Calculated properties

[DFT (PBEsol)] half-Heusler MnPtSn, at 6 GPa: lowest optical phonon at the zone centre (negative if imaginary) = 185.7 cm⁻¹